r2SCAN+rVV10 predicts that Fe_3/ML-MoTe2 (ML = monolayer) (lowest-energy non-flat-lying structure) (remark: an atom lies within the surface) has a shortest Fe-Fe internuclear distance in the cluster of 2.12 angstrom, a shortest distance to a surface Mo atom of 2.35 angstrom, a q_B(cluster) of 0.43 e, a sum of the Hirshfeld spin moments of the cluster atoms of 7.1 μB and an E_adh (vs. isolated cluster at its as-adsorbed geometry, positive if bound) of 4.53 eV. r2SCAN+rVV10 gives the GaN(10-10)-supported Fe_6 cluster (bare support) (most favorable lying-down configuration) (remark: the flat form isn't level) a shortest Fe-Fe internuclear distance in the cluster of 2.21 angstrom, a shortest distance to a surface N atom of 1.91 angstrom, a q_B(cluster) of 1.57 e, a sum of the Hirshfeld spin moments of the cluster atoms of 19.6 μB and an E_adh (vs. isolated cluster at its as-adsorbed geometry, positive if bound) of 10.53 eV. r2SCAN+rVV10 predicts that a 5-atom Fe cluster on bare NiAl(110) (lowest flat-lying form) has a shortest Fe-Fe internuclear distance in the cluster of 2.32 angstrom, a shortest distance to a surface Ni atom of 2.32 angstrom, a q_B(cluster) of -0.27 e, a sum of the Hirshfeld spin moments of the cluster atoms of 15.9 μB and an E_adh (vs. isolated cluster at its as-adsorbed geometry, positive if bound) of 10.46 eV.